crystal; case; theory; remark; energy of the substitutional N above the most stable state of N there [eV]; energy of the interstitial N above the most stable state of N there [eV]
diffusion of nitrogen along the Σ3 (111)[1-10] symmetrical tilt grain boundary in face-centered cubic rhodium; -; RPBE; the same calculation in r2SCAN missed its lab check; 0.76; 0.00
diffusion of N along the (10-11)[1-210] symmetric tilt GB in hcp Ru; -; r2SCAN; this method missed its lab check; 1.00; 0.00
N diffusing along the Rh(111)/TiN(111) CSL interface (Ti termination); lattices matched 16:13 by surface cells, in-plane rotation 13.9°, TiN lattice strained to fit by -0.4% and -0.4%; RPBE; "the same calculation in r2SCAN missed its lab check; an idealized interface"; 1.12; 0.00